Within DFT-PBEsol, the (010) surface of SnGeTe2 (Cm) (6.4 Å film) is found to have an EA of 4.24 eV.
Within B3LYP, Ag substituting for Mg (site 1 of 2) in MgS (P63mc) (1 in 16) is found to have a theoretical widest band gap in the vicinity of the Fermi level of 3.378 eV, a theoretical occupied-unoccupied gap of 0.000 eV, a total spin moment m_s of the cell of 1 Bohr magnetons and a largest on-site spin moment of 0.191 Bohr magnetons.
SiGe(11-20) (P-6m2) (H-terminated 7.8 Å slab) was studied in DFT-PBE, where its E_vac − E_VBM equals 4.75 eV.
A neutral gallium vacancy defect (next to 3 As and 1 Sb) in Ga3PAsSb (P3m1) (24-atom supercell) was studied in DFT-r2SCAN (remark: doubtful), where its total spin moment m_s of the cell equals 0.222 Bohr magnetons and its largest on-site spin moment equals 0.024 Bohr magnetons.
Within AM05, PtCuAl2 (P21) is found to have a DOS near E_F (about ±0.2 eV) of 0.255 states/eV per atom.
platinum diantimonide(11-20) (P-3m1) (t_film = 5.9 Å) was studied in DFT-PBEsol, where its DOS near E_F (about ±0.2 eV) equals 0.550 states/eV per atom.
quartz-type germanium dioxide(0001) (t_film = 7.6 Å) was studied in PBE0@PBE, where its EA equals 4.82 eV.
Within DFT-PBE, MnCo3(111) (Pm-3m) (t_film = 3.9 Å) (remark: doubtful: it includes the strain energy of another functional's geometry) is found to have a surface energy γ of 2.41 J/m^2.
Within DFT-PBE, a neutral Se-on-S antisite in a sheet of MoSSe (36-atom cell) (remark: doubtful) is found to have an EA of 3.69 eV.
The (100) surface of KLaC2O6 (Pmn21) (5.1 Å film) was studied in DFT-PBEsol, where its EA equals 2.27 eV.
silver gallium oxide (P3m1) was studied in DFT (LDA), where its lattice parameter a equals 3.092 angstrom, its unit-cell edge length c equals 6.124 angstrom, its density equals 6.863 g/cm³, its mean nearest-neighbour distance equals 1.916 angstrom and its closest atom–atom distance equals 1.743 angstrom.
Within DFT-PBE, Ti2ZrHfO8(100) (I-4m2) (t_film = 3.4 Å) is found to have a mean nearest-neighbour distance of 1.870 angstrom, a slab thickness d between the centres of the outermost atoms of 2.510 angstrom and a closest atom–atom distance of 1.838 angstrom.
Within revPBE, a two-dimensional (2D) nanosheet of Ti2N2ClBr (R3m) (2-layer stack) (remark: doubtful) is found to have an E_vac − E_VBM of 5.41 eV.
Within DFT-PBEsol, cobalt(II) selenide(10-10) (P6_3/mmc) (t_film = 9.2 Å) is found to have a surface energy γ of 0.66 J/m^2.
An indium-on-lead substitution in galena (lead sulfide) (Fm-3m) (sublattice concentration 1/16) was studied in DFT (LDA), where its theoretical occupied-unoccupied gap equals 0.000 eV.
Ge substituting for N (next to 3 Al and 1 In) in ScInAl2N4 (Pm) (1 in 16) was studied in DFT-PBE, where its lattice parameter a equals 5.522 angstrom, its b-axis lattice constant equals 3.391 angstrom, its unit-cell edge length c equals 5.779 angstrom, its ⟨d⟩ from the doped site to its 4 NNs equals 2.447 angstrom and its relative change in mean atomic volume equals 4.946 %.
Within DFT-PBEsol, Fe2Li2PAs (P4mm) is found to have a ΔH_f of -0.58 eV per atom.
Within PBE+D3(BJ), a two-dimensional (2D) nanosheet of 1T-tin diselenide (2-layer stack) is found to have a cleavage energy E_cl of 0.37 J/m^2.
Ag substituting for Sn in SnSb2S2Te2 (R-3m) (25% Ag) was studied in DFT-PBEsol, where its DOS near E_F (about ±0.4 eV) equals 0.302 states/eV per atom.
In2Sc3N5 (C2/m) was studied in DFT-PBE, where its theoretical widest band gap in the vicinity of the Fermi level equals 1.600 eV and its theoretical occupied-unoccupied gap equals 1.600 eV.
Cd substituting for Cu in L12 AlCu3 (Pm-3m) (1 in 24) was studied in SevenNet-0 (machine-learned potential), where its substitutional energy equals 0.63 eV.
Within DFT-r2SCAN, a neutral chromium vacancy defect (6-fold site) in chromium(II,III) fluoride (C2/c) (28-atom supercell) is found to have an average outward displacement of the defect's nearest neighbors of 0.276 angstrom and a largest atomic shift in the host crystal of 0.922 angstrom.
Measurements on bulk SnTe (Fm-3m) find a band gap of 0.18 eV. rock-salt tin telluride(001) (t_film = 15.7 Å) was studied in DFT-PBEsol, where its theoretical minimum vertical band gap equals 0.281 eV.
Experimentally, HfSiO4 (hafnon (zircon structure), I41/amd) has a formation enthalpy of -2050.6 kJ/mol, or -3.5422 eV/atom (298 K, drop solution calorimetry). hafnium silicate (Cmmm) was studied in BLYP (remark: doubtful: it includes the strain energy of another functional's geometry), where its ΔH_f equals -2.98 eV per atom.